Computed values

- orthorhombic RbAg3I6 (space group Cmmm, #65), at a pressure of 1.5 GPa: r2SCAN longest distance from Ag to its first shell of neighbours 3.023 Å, change in volume -6.618 %
- triclinic Ag5Al4 (space group P-1, #2): r2SCAN longest distance from Ag to its first shell of neighbours 2.980 Å
- orthorhombic Yb2AgAuIn4 (space group Amm2, #38), -3% axial strain in the [010] direction: r2SCAN longest distance from Ag to its first shell of neighbours 3.219 Å, mean transverse strain 1.283 %
- triclinic CuAgCdGeSe2Te2 (space group P1, #1), -2% axial strain in the [010] direction: r2SCAN longest distance from Ag to its first shell of neighbours 2.769 Å, mean transverse strain 0.835 %
- orthorhombic Ag2SnSe2Te (space group Cmc21, #36), at a pressure of 1.5 GPa: HSE06 longest distance from Ag to its first shell of neighbours 2.799 Å, change in volume -3.297 %
- orthorhombic BaLuAgS3 (space group Cmcm, #63), biaxial ε_∥ = -1%, (001) plane: r2SCAN longest distance from Ag to its first shell of neighbours 2.509 Å, strain normal to the (001) plane 0.529 %
- Ir4AgCu (space group Amm2), +2.4% uniaxial strain along [010]: r2SCAN longest distance from Ag to its first shell of neighbours 2.811 Å, mean transverse strain -0.641 %
- monoclinic AgCNS, biaxial ε_∥ = -1%, (100) plane: r2SCAN longest distance from Ag to its first shell of neighbours 2.126 Å, strain normal to the (100) plane 1.628 %
- orthorhombic Ni2AgCu5 (space group Pmm2, #25), -2% axial strain in the [100] direction: r2SCAN longest distance from Ag to its first shell of neighbours 2.775 Å, mean transverse strain 0.732 %
- orthorhombic CsNpAgS3 (space group Cmcm, #63): PBEsol longest distance from Ag to its first shell of neighbours 2.510 Å
- orthorhombic Ag2SiO3 (silver metasilicate) (space group P212121, #19), biaxial ε_∥ = +1.5%, (001) plane: r2SCAN longest distance from Ag to its first shell of neighbours 2.934 Å, strain normal to the (001) plane -2.613 %
- orthorhombic V6Cu3Ag (space group Amm2, #38), biaxial ε_∥ = -1%, (100) plane: r2SCAN longest distance from Ag to its first shell of neighbours 3.038 Å, strain normal to the (100) plane 0.775 %
- orthorhombic W2CoAg (space group Pmm2, #25), at a pressure of 8 GPa: r2SCAN longest distance from Ag to its first shell of neighbours 2.836 Å, change in volume -3.015 %
- orthorhombic BaSrAgCuO4 (space group Pmmm, #47): r2SCAN longest distance from Ag to its first shell of neighbours 2.194 Å
- orthorhombic Ag2GeSTe2 (space group Cmc21, #36), +1.6% axial strain in the [100] direction: r2SCAN longest distance from Ag to its first shell of neighbours 2.901 Å, mean transverse strain -0.602 %
- orthorhombic AgAu2Pb (space group Cmc21, #36), biaxial ε_∥ = -1.5%, (100) plane: PBEsol longest distance from Ag to its first shell of neighbours 3.441 Å, strain normal to the (100) plane 3.784 %
- orthorhombic TaCoAg (space group Cmcm, #63), +0.8% axial strain in the [010] direction: r2SCAN longest distance from Ag to its first shell of neighbours 3.346 Å, mean transverse strain -0.173 %
- orthorhombic AgCd2GaS4 (space group Pmn21, #31): r2SCAN longest distance from Ag to its first shell of neighbours 2.577 Å
- monoclinic Au8AgSn2 (space group C2/m, #12), -1.5% axial strain in the [100] direction: PBEsol longest distance from Ag to its first shell of neighbours 2.929 Å, mean transverse strain 0.605 %
- orthorhombic AgAlS2 (silver aluminum disulfide) (space group Pna21, #33), -1.5% axial strain in the [001] direction: HSE06 longest distance from Ag to its first shell of neighbours 2.583 Å, mean transverse strain 0.484 %
- orthorhombic Ir2AgRu4 (space group Imm2, #44), at a pressure of 4 GPa: r2SCAN longest distance from Ag to its first shell of neighbours 2.826 Å, change in volume -1.405 %
- orthorhombic LiAgAl2Sn2Se8 (space group Imm2, #44), +1% axial strain in the [001] direction: r2SCAN longest distance from Ag to its first shell of neighbours 2.615 Å, mean transverse strain -0.380 %
- monoclinic AgAuCl4 (silver tetrachloroaurate) (space group C2/m, #12), +1.5% axial strain in the [001] direction: HSE06+D3 longest distance from Ag to its first shell of neighbours 2.699 Å, mean transverse strain -0.433 %
- monoclinic Ag4Sn (space group C2/m, #12), biaxial ε_∥ = +3.6%, (100) plane: r2SCAN longest distance from Ag to its first shell of neighbours 3.100 Å, strain normal to the (100) plane -5.493 %